First-principles data

compound & symmetry & system & theory & remark & effective mass of electrons [m_e] & measured \\
\hline
W2Mo2S7Se & Cm & -1.2% biaxial strain in the (100) plane & GFN1-xTB (tight binding) & doubtful & 1.07 & - \\
CuBF4 & Cmcm & on the lattice of NaBF4 & LAK & - & 0.65 & - \\
ordered Ge$_{1.5}$Si$_{1.5}$N$_4$ & Pm & +0.75% biaxial strain in the (001) plane & PBEsol & - & 0.36 & - \\
InAl$_2$N$_3$ & Cm & - & PBEsol & - & 0.22 & - \\
Pb4S2SeTe & Pm & - & optB88-vdW & - & 0.33 & - \\
Hf2ZrS6 & R-3 & +2.25% biaxial strain in the (0001) plane, other dimensions held & PBE & - & 0.71 & - \\
AgTaO3 & Pm-3m & on the lattice of KTaO3 & r2SCAN & - & 0.36 & - \\
ordered K$_{0.5}$Li$_{0.5}$TaO$_3$ & R32 & - & PBEsol & - & 0.48 & - \\
TiO$_2$ & P3$_2$21 & +0.8% biaxial strain in the (0001) plane & r2SCAN & - & 1.20 & unstrained TiO2 (anatase, I41/amd): electron mass 1 m_e (approximate) \\
CuAlCl$_4$ & P2/m & +2.4% uniaxial strain along [100], other dimensions held & r2SCAN & - & 0.49 & - \\
Mg4ZnCdO6 & Pm & - & PBE & - & 0.28 & - \\
SrCaTi2O6 & I-42m & -3.6% biaxial strain in the (001) plane & BLYP & doubtful & 0.95 & - \\
ScInBi$_2$O$_6$ & R3 & +2.25% shear strain between [0001] and [11-20] & LDA & doubtful & 0.77 & - \\
ordered W$_{0.5}$Mo$_{0.5}$Te$_2$ & - & 2D slab, +6% uniaxial strain along a shortest lattice vector & GLLB-SC & - & 0.36 & - \\
ordered BaZr$_{0.5}$Ti$_{0.5}$O$_3$ & Fm$\bar{3}$m & +1% uniaxial strain along [110] & PBE & doubtful: the result may have an error that comes from the set-up or the analysis & 0.61 & - \\
In2Si2O7 & Fd-3m & - & PBE & - & 0.26 & - \\